First-principles data

According to MS2, Li2PbGeS4 (space group I-42m) has a formation energy of -0.90 eV per atom.
At the PBE0 level, dilead trioxide (space group No. 14) shows a formation energy of -0.90 eV per atom. As measured, Pb2O3 (P21/c) has a formation enthalpy of -491.7 kJ/mol (298 K).
At the PBEsol level, dimercury sulfate (space group No. 13) shows a formation energy of -1.00 eV per atom. When Hg2SO4 (P2/c) is measured, the formation enthalpy is -741.99 kJ/mol (298 K).
At the r2SCAN+D3 level, Pt5Se4 (space group P21/c) shows a formation energy of -0.37 eV per atom. As measured, it has a formation enthalpy of -265.4 kJ/mol (298 K).
At the r2SCANh level, OsAl2 (space group I4/mmm) shows a formation energy of -0.72 eV per atom.
At the RPBE level, LiBO2 (space group P21/c) shows a formation energy of -2.27 eV per atom. When it is measured, the formation enthalpy is -1019.2 kJ/mol, or -2.6409 eV/atom (298.15 K).
According to vdW-DF3-opt2, Tl2Hg3S4 (space group No. 15) has a formation energy of -0.24 eV per atom.
At the HSE06, corrected for spin-orbit coupling level, Pb2Nb2O3(SeO3)4 (space group No. 15) shows a formation energy of -1.44 eV per atom.
At the vdW-DF-cx level, La2O2(SO4) (space group C2/c) shows a formation energy of -2.83 eV per atom.
According to HSEsol, rock-salt manganous oxide has a formation energy of -1.97 eV per atom. When it is measured, the formation enthalpy is -385 kJ/mol (cubic, 298 K).
At the PBE+D3 level, TmAu2 (space group No. 139) shows a formation energy of -0.90 eV per atom.
According to revPBE, CsCl-type ScAl has a formation energy of -0.44 eV per atom.
According to BEEF-vdW, langasite-type calcium tantalum gallium silicate has a formation energy of -2.68 eV per atom.
At the SCAN level, Heusler Mn2VGa shows a formation energy of -0.30 eV per atom.
At the BEEF-vdW level, Al2W3O12 (space group Pbcn) shows a formation energy of -2.45 eV per atom.
At the revPBE+D3 level, LuAg2 (space group No. 139) shows a formation energy of -0.30 eV per atom.